We ran r²SCAN on InAu2Ho2 [P4/mbm, #127] and found that its average Bader volume per Ho atom is 16.3 Å^3, its average Bader volume per Au atom is 27.2 Å^3 and its average Bader volume per In atom is 27.3 Å^3.
When Rh4Nd4Ge3 [C2/c, #15] is calculated with r²SCAN, the average Bader volume per Nd atom is 19.8 Å^3, the average Bader volume per Rh atom is 21.9 Å^3 and the average Bader volume per Ge atom is 19.8 Å^3.
We ran r²SCAN on NpCeN3 [Pnma, #62] and found that its average Bader volume per Ce atom is 17.8 Å^3, its average Bader volume per Np atom is 14.7 Å^3 and its average Bader volume per N atom is 13.4 Å^3.
We ran r²SCAN on ZnAu2Pt [P4mm, #99] and found that its average Bader volume per Pt atom is 17.6 Å^3, its average Bader volume per Au atom is 17.8 Å^3 and its average Bader volume per Zn atom is 10.4 Å^3.
We ran r²SCAN on Ag6MnMg5 [Immm, #71] and found that its average Bader volume per Mg atom is 6.2 Å^3, its average Bader volume per Mn atom is 14.5 Å^3 and its average Bader volume per Ag atom is 28.0 Å^3.
When Dy3Ir3Ga8 [Immm] is calculated with r²SCAN, the average Bader volume per Dy atom is 16.4 Å^3, the average Bader volume per Ir atom is 21.4 Å^3 and the average Bader volume per Ga atom is 17.0 Å^3.
When Bi2AlNaK2 [Ibam, #72] is calculated with r2SCAN+rVV10, the average Bader volume per K atom is 25.2 Å^3, the average Bader volume per Na atom is 10.7 Å^3, the average Bader volume per Al atom is 14.5 Å^3 and the average Bader volume per Bi atom is 63.1 Å^3.
We ran r²SCAN on Ir2Mg3Y4 [P2/m, #10] and found that its average Bader volume per Y atom is 20.0 Å^3, its average Bader volume per Mg atom is 23.8 Å^3 and its average Bader volume per Ir atom is 36.8 Å^3.
We ran r²SCAN on Co10GeB3 [Fm-3m] and found that its average Bader volume per Co atom is 10.3 Å^3, its average Bader volume per Ge atom is 12.9 Å^3 and its average Bader volume per B atom is 7.4 Å^3.
When SnPd7Se2 [I4/mmm, #139] is calculated with r²SCAN, the average Bader volume per Pd atom is 17.2 Å^3, the average Bader volume per Sn atom is 15.8 Å^3 and the average Bader volume per Se atom is 17.0 Å^3.
When Al12Fe [Im-3, #204] is calculated with r²SCAN, the average Bader volume per Fe atom is 22.9 Å^3 and the average Bader volume per Al atom is 15.2 Å^3.
When AlRhVTi [F-43m, #216] is calculated with r²SCAN, the average Bader volume per Ti atom is 10.1 Å^3, the average Bader volume per V atom is 13.1 Å^3, the average Bader volume per Rh atom is 25.4 Å^3 and the average Bader volume per Al atom is 9.4 Å^3.
When FeMnOTe [P21/m, #11] is calculated with r²SCAN, the average Bader volume per Mn atom is 12.7 Å^3, the average Bader volume per Fe atom is 12.6 Å^3, the average Bader volume per O atom is 13.5 Å^3 and the average Bader volume per Te atom is 37.3 Å^3.
We ran r²SCAN on Cr2BaAs2 [I4/mmm, #139] and found that its average Bader volume per Ba atom is 26.8 Å^3, its average Bader volume per Cr atom is 14.0 Å^3 and its average Bader volume per As atom is 29.1 Å^3.
We ran r²SCAN on PdNa6F12 [P-1, #2] and found that its average Bader volume per Na atom is 8.3 Å^3, its average Bader volume per Pd atom is 10.5 Å^3 and its average Bader volume per F atom is 16.1 Å^3.
When C10H13Cl3S2Se [P-1, #2] is calculated with r2SCAN+rVV10, the average Bader volume per C atom is 10.3 Å^3, the average Bader volume per H atom is 6.3 Å^3, the average Bader volume per Se atom is 23.7 Å^3, the average Bader volume per S atom is 22.1 Å^3 and the average Bader volume per Cl atom is 31.2 Å^3.
We ran r²SCAN on Ga4Pd2Mg3 [C2/m, #12] and found that its average Bader volume per Mg atom is 6.0 Å^3, its average Bader volume per Pd atom is 25.2 Å^3 and its average Bader volume per Ga atom is 20.7 Å^3.
We ran r²SCAN on Fe5CoGa2 [Pbam] and found that its average Bader volume per Fe atom is 11.7 Å^3, its average Bader volume per Co atom is 12.1 Å^3 and its average Bader volume per Ga atom is 13.0 Å^3.
We ran r2SCAN+rVV10 on La2Co [C2/m] and found that its average Bader volume per La atom is 31.0 Å^3 and its average Bader volume per Co atom is 21.1 Å^3.
When Ni6CaAs4 [P-6m2, #187] is calculated with r²SCAN, the average Bader volume per Ca atom is 12.0 Å^3, the average Bader volume per Ni atom is 11.7 Å^3 and the average Bader volume per As atom is 17.1 Å^3.
When YSc2HfN4 [P2/m] is calculated with r²SCAN, the average Bader volume per Y atom is 11.9 Å^3, the average Bader volume per Sc atom is 9.1 Å^3, the average Bader volume per Hf atom is 11.2 Å^3 and the average Bader volume per N atom is 14.0 Å^3.
When C7H6O2 [P21/c, #14] is calculated with r2SCAN+rVV10, the average Bader volume per C atom is 9.8 Å^3, the average Bader volume per H atom is 5.6 Å^3 and the average Bader volume per O atom is 17.2 Å^3.
We ran r²SCAN on Ru2La2B2C [C2/m, #12] and found that its average Bader volume per La atom is 21.7 Å^3, its average Bader volume per Ru atom is 17.6 Å^3, its average Bader volume per B atom is 13.9 Å^3 and its average Bader volume per C atom is 11.9 Å^3.
When AuPtPd2Sc4 [R-3m, #166] is calculated with r²SCAN, the average Bader volume per Sc atom is 10.7 Å^3, the average Bader volume per Pd atom is 23.9 Å^3, the average Bader volume per Pt atom is 27.6 Å^3 and the average Bader volume per Au atom is 27.5 Å^3.
We ran r²SCAN on Al10Ca7 [R-3m, #166] and found that its average Bader volume per Ca atom is 16.5 Å^3 and its average Bader volume per Al atom is 29.9 Å^3.
When Hf3PtAl3Si2 [P-62m] is calculated with r²SCAN, the average Bader volume per Hf atom is 14.7 Å^3, the average Bader volume per Pt atom is 31.1 Å^3, the average Bader volume per Al atom is 7.7 Å^3 and the average Bader volume per Si atom is 25.7 Å^3.
We ran r²SCAN on LaCo2Zn3 [Pmma] and found that its average Bader volume per La atom is 21.7 Å^3, its average Bader volume per Co atom is 15.0 Å^3 and its average Bader volume per Zn atom is 15.9 Å^3.
When AlNiTi2 [P4/mmm, #123] is calculated with r²SCAN, the average Bader volume per Ti atom is 11.4 Å^3, the average Bader volume per Ni atom is 16.7 Å^3 and the average Bader volume per Al atom is 19.3 Å^3.
When AuNiS2 [R-3m, #166] is calculated with r²SCAN, the average Bader volume per Ni atom is 9.4 Å^3, the average Bader volume per Au atom is 24.0 Å^3 and the average Bader volume per S atom is 18.5 Å^3.
When Mg2TiIr3 [Cmmm] is calculated with r²SCAN, the average Bader volume per Mg atom is 4.8 Å^3, the average Bader volume per Ti atom is 8.5 Å^3 and the average Bader volume per Ir atom is 23.3 Å^3.
We ran r²SCAN on CuPtPdHf [I-4m2, #119] and found that its average Bader volume per Hf atom is 12.1 Å^3, its average Bader volume per Pd atom is 16.8 Å^3, its average Bader volume per Pt atom is 20.1 Å^3 and its average Bader volume per Cu atom is 12.4 Å^3.
When Zn4Sc5La [P4/mmm, #123] is calculated with r²SCAN, the average Bader volume per La atom is 35.4 Å^3, the average Bader volume per Sc atom is 14.0 Å^3 and the average Bader volume per Zn atom is 25.9 Å^3.